Computed values

Compound; Symmetry; System; Functional; Remark; Relative reduction in κph (300 K) [%]; Additional thermal resistivity at room temperature [m K/kW]
3C-silicon carbide; #216; substitutional Bi impurity at the Si site, N_defect = 1e20 cm^-3, charge state +1, free-carrier scattering omitted; r²SCAN + T-matrix and Boltzmann transport; "this method missed its lab check on dopants that give free carriers; the defect's scattering is probably a little low"; 66; 3.9